{"formula": "cubic Sn3AuN", "sg": "Pm-3m", "xc": "MACE-MPA-0 (machine-learned potential)", "remark": "without LO-TO splitting", "top zone-centre optical mode [1/cm]": 106}
{"formula": "orthorhombic Pt5Pd", "sg": "Cmmm", "case": "shear strain of +4.5% between the [001] and [100] directions", "xc": "PBEsol", "remark": "without LO-TO splitting", "top zone-centre optical mode [1/cm]": 214}
{"formula": "cubic Lu3AlN", "sg": "Pm-3m", "xc": "PBEsol", "remark": "without LO-TO splitting", "top zone-centre optical mode [1/cm]": 469}
{"formula": "cubic AuIn2", "sg": "Fm-3m", "xc": "PET-OMAD-S (machine-learned potential)", "remark": "without LO-TO splitting", "top zone-centre optical mode [1/cm]": 117}
{"formula": "orthorhombic CuInSSe", "sg": "I212121", "case": "under uniaxial strain of -2.25% in the [001] direction", "xc": "r2SCAN", "remark": "without LO-TO splitting", "top zone-centre optical mode [1/cm]": 300}
{"formula": "trigonal Cu3Ir4Sn2", "sg": "P-3m1", "case": "constrained to the Cu3Ir4Ge2 lattice", "xc": "MACE-MPA-0 (machine-learned potential)", "remark": "without LO-TO splitting", "top zone-centre optical mode [1/cm]": 257}
{"formula": "orthorhombic Nb4CN", "sg": "Cmmm", "case": "constrained to the Hf4CN lattice", "xc": "PBEsol", "remark": "without LO-TO splitting", "top zone-centre optical mode [1/cm]": 552}
{"formula": "Sr2SnF8", "sg": "C2/m", "xc": "r2SCAN", "remark": "without LO-TO splitting", "top zone-centre optical mode [1/cm]": 614}
{"formula": "tetragonal Pb4CGe3", "sg": "P-4m2", "case": "(001) biaxial strain, ε = +1.5%", "xc": "HSE06", "remark": "without LO-TO splitting", "top zone-centre optical mode [1/cm]": 393}
{"formula": "hexagonal CsBaCO3F", "sg": "P-6m2", "xc": "r2SCAN", "remark": "without LO-TO splitting", "top zone-centre optical mode [1/cm]": 1415}
{"formula": "monoclinic Sc4SiO8", "sg": "C2/m", "xc": "SevenNet-l3i5 (machine-learned potential)", "remark": "without LO-TO splitting", "top zone-centre optical mode [1/cm]": 856}
{"formula": "rhombohedral sodium diselenide", "sg": "R3m", "xc": "PBEsol", "remark": "without LO-TO splitting", "top zone-centre optical mode [1/cm]": 239}
{"formula": "monoclinic gallium niobate", "sg": "C2/m", "case": "(001) biaxial strain, ε = +0.75%", "xc": "PBEsol", "remark": "without LO-TO splitting", "top zone-centre optical mode [1/cm]": 903}
{"formula": "HfTaV", "sg": "Imma", "xc": "HSE06", "remark": "without LO-TO splitting", "top zone-centre optical mode [1/cm]": 217}
{"formula": "tetragonal LiAgGa2Te4", "sg": "I-4", "case": "uniaxial [110] strain of +3.6%, laterally clamped", "xc": "r2SCAN", "remark": "without LO-TO splitting", "top zone-centre optical mode [1/cm]": 291}
{"formula": "tetragonal BeCdSi2As4", "sg": "I-4", "xc": "LDA", "remark": "without LO-TO splitting", "top zone-centre optical mode [1/cm]": 492}
{"formula": "orthorhombic In3AlAs3Sb", "sg": "Pmm2", "xc": "PBEsol", "remark": "without LO-TO splitting", "top zone-centre optical mode [1/cm]": 331}
{"formula": "trigonal BaBiSbO6", "sg": "P312", "xc": "r2SCAN+D3(BJ)-ATM", "remark": "without LO-TO splitting", "top zone-centre optical mode [1/cm]": 643}
{"formula": "orthorhombic LiGaSeS", "sg": "I212121", "case": "(001) biaxial strain, ε = +1.5%", "xc": "PBEsol", "remark": "without LO-TO splitting", "top zone-centre optical mode [1/cm]": 355}
{"formula": "triclinic LiInSnTe3Se", "sg": "P1", "xc": "r2SCAN", "remark": "without LO-TO splitting", "top zone-centre optical mode [1/cm]": 312}
{"formula": "cubic BaLaGa2O6", "sg": "Fm-3m", "xc": "HSE06", "remark": "without LO-TO splitting", "top zone-centre optical mode [1/cm]": 731}
{"formula": "rhombohedral Hf2Mn3Ir", "sg": "R-3m", "xc": "HSE06", "remark": "not the ground state; without LO-TO splitting", "top zone-centre optical mode [1/cm]": 364}
{"formula": "cubic ordered Mg0.75Cd0.25", "sg": "Fm-3m", "case": "constrained to the Mg3Nd lattice", "xc": "SevenNet-0 (machine-learned potential)", "remark": "without LO-TO splitting", "top zone-centre optical mode [1/cm]": 158}
{"formula": "HfZr3C4", "sg": "I4/mmm", "xc": "PBEsol", "remark": "without LO-TO splitting", "top zone-centre optical mode [1/cm]": 608}
{"formula": "trigonal CdPbSnSe3", "sg": "P3m1", "xc": "PET-MAD-S 1.6 (machine-learned potential)", "remark": "without LO-TO splitting", "top zone-centre optical mode [1/cm]": 159}
{"formula": "rhombohedral ordered AlP0.5As0.5", "sg": "R-3m", "xc": "PET-OMat-S (machine-learned potential)", "remark": "without LO-TO splitting", "top zone-centre optical mode [1/cm]": 333}
{"formula": "ScZnAsO", "sg": "R-3m", "xc": "PBEsol", "remark": "without LO-TO splitting", "top zone-centre optical mode [1/cm]": 524}
{"formula": "cubic Be4IrAl", "sg": "F-43m", "xc": "r2SCAN", "remark": "without LO-TO splitting", "top zone-centre optical mode [1/cm]": 821}
{"formula": "rhombohedral SrNiAuZn", "sg": "R3m", "case": "constrained to the SrNiCuZn lattice", "xc": "PBEsol", "remark": "without LO-TO splitting", "top zone-centre optical mode [1/cm]": 258}
{"formula": "Mg2Be4S3Se3", "sg": "P3m1", "xc": "r2SCAN", "remark": "without LO-TO splitting", "top zone-centre optical mode [1/cm]": 630}
{"formula": "rhombohedral YCuSe2", "sg": "R-3m", "xc": "PBEsol", "remark": "without LO-TO splitting", "top zone-centre optical mode [1/cm]": 326}
{"formula": "L21-TiNi2Al", "xc": "SOGGA", "remark": "without LO-TO splitting", "top zone-centre optical mode [1/cm]": 336}